DFT results

Zr$_2$PI$_2$ (space group P$\bar{3}$m1, no. 164) / r²SCAN+rVV10 / nearest neighbours (Zr–P): 2.58 Å / nearest neighbours (Zr–I): 3.04 Å
FeCoP (space group P-62m) / DFT-r2SCAN / nearest neighbours (Co–P): 2.15 Å / nearest neighbours (Fe–P): 2.28 Å
Ba4SrZn5 (space group P4/mmm) / DFT-r2SCAN / colour CIELAB (L*): 82 / colour CIELAB (a*): -2 / colour CIELAB (b*): -5 / colour CIELAB (C*): 6
Y$_2$SbH$_3$ (space group C2/m, no. 12) / r²SCAN shifted to the HSE06 gap / computed onset above band gap: 0.33 eV / onset of direct absorption at 10 per μm: 1.44 eV / direct absorption at 589 nm: 31 per μm / efficiency of an ideal solar cell 0.5 μm thick by direct absorption: 13.7 %